DFT results

DFT-PBE predicts that neutral $\mathrm{In_{Mg}}$ (next to 2 In and 10 Mg) in InMg$_5$ in No. 189 (36-atom cell, Mg-rich) (remark: doubtful: it includes the strain energy of another functional's geometry) has a formation energy of 0.2 eV. MACE-MPA-0+D3(BJ) (machine-learned potential) predicts that neutral $\mathrm{Va_{Ge}}$ (site 2 of 2) in alpha-Ge$_3$N$_4$ (28-atom cell, N-rich) has a formation energy of 8.5 eV. PET-OMat-S (machine-learned potential) predicts that neutral $\mathrm{H_{i}}$ in rutile SnO$_2$ in No. 136 (24-atom cell, Sn-rich) has a formation energy of 0.2 eV. PET-MAD-S 1.6 (machine-learned potential) gives neutral $\mathrm{Nb_{W}}$ (site 1 of 3) in W$_3$NbSe$_8$ in No. 25 (24-atom cell, from the pure elements) (remark: doubtful: it includes the strain energy of another functional's geometry) a formation energy of -0.9 eV. BLYP gives neutral $\mathrm{Ge_{i}}$ in GeSi$_5$N$_8$ in No. 6 (28-atom cell, from the pure elements) (remark: doubtful: it includes the strain energy of another functional's geometry) a formation energy of 6.5 eV. MACE-MPA-0+D3(BJ) (machine-learned potential) gives neutral $\mathrm{Va_{Si}}$ in ZnMgSiO$_4$ in No. 74 (28-atom cell, from the pure elements) a formation energy of 11.6 eV. DFT-PBEsol predicts that neutral $\mathrm{N_{i}}$ in Al$_3$ZnC$_3$ in No. 160 (28-atom cell, from the pure elements) has a formation energy of -0.6 eV. DFT-r2SCAN gives a neutral Zn-on-Mg antisite in MgAg6Zn in P4/mmm (32-atom cell, from the pure elements) a formation energy of 0.5 eV. SevenNet-0 (machine-learned potential) predicts that neutral $\mathrm{Va_{Si}}$ (site 2 of 2) in TiSiC$_2$ in No. 156 (under -1.5% of biaxial strain in the (0001) plane (on the ordered crystal's own axes), 32-atom cell, from the pure elements) (remark: doubtful: the cell, or its vacuum, may be too small for this result) has a formation energy of 6.6 eV. DFT (LDA) gives neutral $\mathrm{Mo_{W}}$ in MoW$_2$ in No. 164 (27-atom cell, Mo-rich) (remark: doubtful: it includes the strain energy of another functional's geometry) a formation energy of 0.0 eV. DFT-PBE predicts that neutral $\mathrm{In_{La}}$ in In$_3$La in No. 221 (32-atom cell, La-rich) has a formation energy of 3.4 eV. PBE+D3(BJ) gives neutral $\mathrm{Li_{i}}$ in CuAu-ordered AlInAs$_2$ (32-atom cell, from the pure elements) (remark: doubtful: it includes the strain energy of another functional's geometry) a formation energy of 0.0 eV.